the gas-phase reaction OsCp2 + NH3 → OsCp(NH2) + CpH was studied in r2SCAN-D4//PBE0-D3(BJ) (remark: not checked against measurements; the saddle lies below the separated products; the barrier from the reactants' complex may be much higher), where its enthalpy of activation, ΔH‡, at T = 298 K for a single step, with separated reactants as the zero of enthalpy equals 180.5 kJ/mol.
the gas-phase reaction Co(iPr-amd)2 → Co(iPr-amd)(CH3) + CH3CH(CH3)NCNCH(CH3)CH3 (iPr-amd: N,N'-diisopropylacetamidinate) was studied in ωB97M-V//PBE0-D3(BJ) (remark: this method missed its lab check on main-group barriers; the saddle lies below the separated products; a bond opens before this saddle, over an unknown barrier), where its enthalpy of activation at 298 K for a single step equals 236.6 kJ/mol.
the gas-phase reaction cyclo[CH2CH2CH2CH2CHCH] → chd + H2 (chd: 1,3-cyclohexadiene) was studied in rev-vdW-DF2//PBE0-D3(BJ) (remark: the same calculation in ωB97M-V missed its lab check on main-group barriers), where its enthalpy of activation at 298 K for a single step equals 215.1 kJ/mol.
the gas-phase oxidative addition Ru(cymene) + H2O → RuH(cymene)(OH) (cymene: p-cymene) was studied in ωB97M-V//ωB97X-D3(BJ) (ωB97X-V for some structures) (remark: this method missed its lab check on activation energies), where its enthalpic barrier at 298 K from infinitely separated reactants along the triplet reaction path equals 37.3 kJ/mol.
Within ωB97M-V//PBE0-D3(BJ), the gas-phase reaction Al(C2H5)2(EtCp) → Al(cyclo[C(CH2CH2)CHCHCHCH])(C2H5) + C2H6 (remark: this method missed its lab check on main-group barriers) is found to have an enthalpy of activation at 298 K for a single step of 209.3 kJ/mol.
the gas-phase reaction Co(acac)(C2H4)2 + H2 → CoH(C2H4)2 + Hacac (acac: acetylacetonato) was studied in r2SCAN-D4//PBE0-D3(BJ) (remark: not checked against measurements; the saddle lies below the separated products; a ground state's spin is unsure; oxidative addition wasn't searched), where its enthalpy of activation, ΔH‡, at T = 298 K for a single step, with separated reactants as the zero of enthalpy equals 104.4 kJ/mol.
Within ωB97M-V//PBE0-D3(BJ), the gas-phase reaction ZrCl3(OiPr) → ZrCl3(OH) + propene (remark: not checked against measurements) is found to have a ΔH‡ (298 K), one step of 222.9 kJ/mol, a Gibbs activation energy of the one-step reaction at 298 K and 1 bar of 222 kJ/mol, a Gibbs activation energy of the one-step reaction at 500 K and 1 bar of 222 kJ/mol and a Gibbs activation energy of the one-step reaction at 700 K and 1 bar of 221 kJ/mol.
the gas-phase reaction BCl2(OiPr) → BHCl2 + Me2CO was studied in ωB97M-V//PBE0-D3(BJ) (remark: not checked against measurements), where its ΔH‡ (298 K), one step equals 204.9 kJ/mol, its Gibbs activation energy of the one-step reaction at 298 K and 1 bar equals 204 kJ/mol, its Gibbs activation energy of the one-step reaction at 500 K and 1 bar equals 204 kJ/mol and its Gibbs activation energy of the one-step reaction at 700 K and 1 bar equals 205 kJ/mol.
Within PBE0-D3(BJ), the gas-phase reaction TiCl3(OiPr) → TiCl3(OH) + propene (remark: not checked against measurements) is found to have a ΔH‡ (298 K), one step of 198.2 kJ/mol and a single-step entropy of activation, ΔS‡, at 298 K and 1 bar of 9 J/(mol K).
the gas-phase reaction TeI2 + H2O → TeI(OH) + HI was studied in r2SCAN-D4//PBE0-D3(BJ) (remark: not checked against measurements; the barrier from the reactants' complex may be much higher), where its enthalpy of activation, ΔH‡, at T = 298 K for a single step, with separated reactants as the zero of enthalpy equals 121.7 kJ/mol.
the gas-phase reaction MoO2Cl2 + N2H4 → MoO2(NH2NH)Cl + HCl was studied in PW6B95-D3(BJ)//ωB97X-D3(BJ) (remark: the same calculation in ωB97M-V missed its lab check on activation energies), where its enthalpy barrier at 298 K with respect to the free reactants on the singlet potential energy surface equals 19.3 kJ/mol.
the gas-phase addition RuOF4 + H2O → Ru(OH)2F4 was studied in PW6B95-D3(BJ)//ωB97X-D3(BJ) (remark: not checked against measurements; spin-contaminated), where its enthalpic barrier at 298 K from infinitely separated reactants along the triplet reaction path equals 109.1 kJ/mol.
the gas-phase reaction ZnEt2 + HF → ZnEtF + C2H6 was studied in ωB97M(2)//PBE0-D3(BJ) (remark: not checked against measurements; the barrier from the reactants' complex may be much higher), where its enthalpy of activation, ΔH‡, at T = 298 K for a single step, with separated reactants as the zero of enthalpy equals 35.0 kJ/mol.
the gas-phase reaction AsH2(NHtBu) → AsH + tBuNH2 was studied in PBE0-D3(BJ) (remark: not checked against measurements; the products need a change of spin), where its ΔH‡ (298 K), one step equals 175.8 kJ/mol and its single-step entropy of activation, ΔS‡, at 298 K and 1 bar equals 1 J/(mol K).
the gas-phase reaction BMe2(NHEt) → BMe2(NH2) + C2H4 was studied in ωB97M(2)//PBE0-D3(BJ) (remark: not checked against measurements), where its ΔH‡ (298 K), one step equals 355.9 kJ/mol.
the exchange reaction MoO2Br2(g) + SiH2Cl2(g) → MoO2BrCl(g) + SiH2BrCl(g) was studied in r2SCAN-D4//ωB97X-D3(BJ) (remark: not checked against measurements), where its enthalpy barrier at 298 K with respect to the free reactants on the singlet potential energy surface equals 103.9 kJ/mol.
the gas-phase reaction Si(OCH3)3(CH2CH2CH3) + cyclo[OSiH2OSiH2] → Si(OCH3)2(CH2CH2CH3)(OSiH2OSiH2OCH3) (second reactant: a molecular model of a siloxane ring of two Si; surface modeled: silica) was studied in PBE0-D3(BJ)//ωB97X-D3(BJ) (remark: not checked against measurements), where its enthalpy barrier at 298 K with respect to the free reactants on the singlet potential energy surface equals -7.1 kJ/mol.
the gas-phase reaction Mo(NMe2)4 + HF → MoF(NMe2)3 + HNMe2 was studied in r2SCAN-D4//ωB97M-V (remark: not checked against measurements; the saddle lies below the separated products; the reactants first form a complex; a lower saddle may have been missed; the barrier from the reactants' complex may be much higher), where its enthalpy of activation, ΔH‡, at T = 298 K for a single step, with separated reactants as the zero of enthalpy equals -52.6 kJ/mol.
Within r2SCAN-D4//ωB97X-D3(BJ), the gas-phase reaction HfCp2Cl2 + cyclo[NHSiH2NHSiH2] → Hf(cyclo[NSiH2NHSiH2])Cp2Cl + HCl (second reactant: a molecular model of a silazane ring of two Si; surface modeled: silicon nitride) (remark: not checked against measurements; the saddle lies below the separated products; a structure keeps a stray imaginary mode) is found to have an enthalpy barrier at 298 K with respect to the free reactants on the singlet potential energy surface of 24.4 kJ/mol.
Within ωB97M-V//PBE0-D3(BJ), the gas-phase reaction SiH3Me + NH3 → SiH3(NH2) + CH4 (remark: not checked against measurements; the barrier from the reactants' complex may be much higher) is found to have an enthalpy of activation, ΔH‡, at T = 298 K for a single step, with separated reactants as the zero of enthalpy of 205.8 kJ/mol, a Gibbs free energy of activation at 298 K and 1 bar (one step, relative to separated reactants) of 246 kJ/mol, a Gibbs free energy of activation at 500 K and 1 bar (one step, relative to separated reactants) of 274 kJ/mol and a Gibbs free energy of activation at 700 K and 1 bar (one step, relative to separated reactants) of 301 kJ/mol.
Within PBE0-D3(BJ), the gas-phase reaction SiH3(NiPr2) → SiH(NiPr2) + H2 (remark: the same calculation in ωB97M-V missed its lab check) is found to have a ΔH‡ (298 K), one step of 237.6 kJ/mol and a single-step entropy of activation, ΔS‡, at 298 K and 1 bar of -5 J/(mol K).
Within ωB97M(2)//ωB97M-V, the gas-phase reaction Rh(thd)(CO)2 + H2 → RhH(CO)2 + Hthd (thd: 2,2,6,6-tetramethyl-3,5-heptanedionato) (remark: not checked against measurements; the saddle lies below the separated products; oxidative addition wasn't searched) is found to have an enthalpy of activation, ΔH‡, at T = 298 K for a single step, with separated reactants as the zero of enthalpy of 127.0 kJ/mol.
the gas-phase reaction Y(OEt)3 → YH(OEt)2 + MeCHO was studied in PBE0-D3(BJ) (remark: not checked against measurements; the saddle lies below the separated products), where its ΔH‡ (298 K), one step equals 150.3 kJ/mol and its single-step entropy of activation, ΔS‡, at 298 K and 1 bar equals -17 J/(mol K).
Within CCSD(T)//PBE0-D3(BJ), the gas-phase reaction As(OEt)3 → AsH(OEt)2 + MeCHO (remark: not checked against measurements) is found to have a ΔH‡ (298 K), one step of 213.6 kJ/mol.
Within ωB97M-V//PBE0-D3(BJ), the gas-phase reaction SiH3(iBu) → SiH2 + isobutane (remark: this method missed its lab check) is found to have a ΔH‡ (298 K), one step of 292.3 kJ/mol, a Gibbs activation energy of the one-step reaction at 298 K and 1 bar of 291 kJ/mol, a Gibbs activation energy of the one-step reaction at 500 K and 1 bar of 291 kJ/mol and a Gibbs activation energy of the one-step reaction at 700 K and 1 bar of 290 kJ/mol.
the gas-phase reaction SiH2I2 + N2H4 → SiHI2NHNH2 + H2 was studied in r2SCAN-D4//ωB97X-D3(BJ) (remark: the same calculation in ωB97M-V missed its lab check on activation energies), where its enthalpy barrier at 298 K with respect to the free reactants on the singlet potential energy surface equals 106.8 kJ/mol.
the gas-phase abstraction WCl6 + H → WCl5 + HCl was studied in CCSD(T)//ωB97X-D3(BJ) (remark: the same calculation in ωB97M-V missed its lab check on activation energies; a lower saddle may exist; strong spin-orbit coupling is left out; its basis overbinds saddles with such heavy atoms, so the barrier is probably too low), where its H(TS) − H(separated reactants) at 298 K on the doublet (S = 1/2) surface equals 4.3 kJ/mol.
Within PW6B95-D3(BJ)//ωB97X-D3(BJ), the gas-phase abstraction pathway from Hf(CH3O)4 + H to Hf(CH3O)3(HCHO) + H2 (remark: the same calculation in ωB97M-V missed its lab check on activation energies) is found to have a H(TS) − H(separated reactants) at 298 K on the doublet (S = 1/2) surface of 10.7 kJ/mol.
the gas-phase reaction Mo(CO)5 + cyclo[NHSiH2NHSiH2] → MoH(cyclo[NSiH2NHSiH2])(CO)5 (second reactant: a molecular model of a silazane ring of two Si; surface modeled: silicon nitride) was studied in PBE0-D3(BJ)//ωB97X-D3(BJ) (remark: not checked against measurements; a structure keeps a stray imaginary mode), where its enthalpy barrier at 298 K with respect to the free reactants on the singlet potential energy surface equals 84.5 kJ/mol.
Within ωB97M-V//PBE0-D3(BJ), the gas-phase reaction As(NMe2)3 + HF → AsF(NMe2)2 + HNMe2 (remark: not checked against measurements; the reactants first form a complex; the barrier from the reactants' complex may be much higher) is found to have an enthalpy of activation, ΔH‡, at T = 298 K for a single step, with separated reactants as the zero of enthalpy of -0.9 kJ/mol, a Gibbs free energy of activation at 298 K and 1 bar (one step, relative to separated reactants) of 43 kJ/mol, a Gibbs free energy of activation at 500 K and 1 bar (one step, relative to separated reactants) of 73 kJ/mol and a Gibbs free energy of activation at 700 K and 1 bar (one step, relative to separated reactants) of 103 kJ/mol.
Within PBE0-D3(BJ)//ωB97X-D3(BJ) (ωB97X-V for some structures), the vapor-phase conversion of Ru(C6H6) into RuH(C6H6)(OH) via H2O oxidative addition (remark: the same calculation in ωB97M-V missed its lab check on activation energies) is found to have an enthalpic barrier at 298 K from infinitely separated reactants along the triplet reaction path of 35.5 kJ/mol.
Within CCSD(T)//PBE0-D3(BJ), the gas-phase reaction B(NEt2)3 → BH(NEt2)2 + EtN=CHMe (remark: not checked against measurements) is found to have a ΔH‡ (298 K), one step of 283.6 kJ/mol.